DFT results

ordered Mg0.5Zn0.5F2, (100) slab, approximately 13 Å in thickness, {110}-oriented in the parent tetragonal frame, bromine in place of the outermost fluorine by DFT (PBE) -> electron affinity (EA) 5.4 eV
In3PAsSb(010) [Cm, no. 8], 4.4 Å thin film by optB86b-vdW -> electron affinity (EA) 3.7 eV
CuGaS2(11-20) [P3m1, no. 156], 3.7 Å thin film by DFT (PBEsol) -> electron affinity (EA) 3.5 eV
HfVO4(100) [Cmmm, no. 65], 6.5 Å thin film by DFT (PBE) -> electron affinity (EA) 5.8 eV
rutile GeO2(001) [P42/mnm, no. 136], 7.2 Å thin film by HSE06@PBE -> electron affinity (EA) 6.1 eV
SnGeS2Se2 [Pm], sheet, 2 layers by HSE06@PBE (remark: doubtful) -> electron affinity (EA) 5.8 eV
zinc-blende InP(110) [F-43m, no. 216], 8.4 Å thin film by HSE06@PBE -> electron affinity (EA) 3.8 eV; vs expt.: electron affinity 4.38 eV (single crystal, (110) face, photoelectric threshold minus gap)
CdHgSeTe [P3m1], (11-20) surface, 4.5 Å film by DFT (PBE) -> electron affinity (EA) 3.7 eV
perovskite BaZrS3(100) [Pnma, no. 62], 3.5 Å thin film by DFT (PBEsol) -> electron affinity (EA) 4.1 eV
LiBiSeTe(100) [Pmn21, no. 31], 8.9 Å thin film by HSE06@PBE -> electron affinity (EA) 4.1 eV
beta-CuCl(11-20), 5.6 Å thin film by PBE+D3(BJ) -> electron affinity (EA) 3.4 eV
HfTiSe4 [C2/m], sheet, 2 layers by r2SCAN meta-GGA -> electron affinity (EA) 5.4 eV
2H-WTe2, 2D sheet, layer count 2 by HSE06@PBE -> electron affinity (EA) 3.3 eV
Mg2ZnSi3N6(010) [Cm, no. 8], 9.2 Å thin film by DFT (PBE) -> electron affinity (EA) 3.4 eV
In2CO [P3m1], (11-20) surface, 7.4 Å film by DFT (PBE) -> electron affinity (EA) 4.9 eV
MoSSe [P-3m1, no. 164], 2D sheet, layer count 4 by PBE+D3(BJ) -> electron affinity (EA) 3.9 eV